First-principles data

With GGA-PBEsol, we obtain for AgInSe2 [P42/m] (uniaxial [100] strain of +0.5%) an energy relative to the unstrained cell of 0.013 meV/atom and a uniaxial stress, positive in tension of 0.041 GPa.